{"formula": "H in Cu with 1000 ppm Ti at 275 °C", "xc": "PBE with harmonic solubility and trapping", "log₁₀ of the apparent Sieverts' constant KS in mol/(m³·√Pa)": -4.57}
{"formula": "H dissolved in W with a vacancy fraction of 12 ppm under −1 GPa at T = 500 °C", "xc": "PBE with harmonic solubility and trapping", "remark": "positive pressure is hydrostatic tension", "log₁₀ of the apparent Sieverts' constant KS in mol/(m³·√Pa)": -2.89}
{"formula": "hydrogen in tungsten with 100 ppm of hafnium at 285°C", "xc": "PBE with harmonic solubility and trapping", "log₁₀ of the apparent Sieverts' constant KS in mol/(m³·√Pa)": -9.28}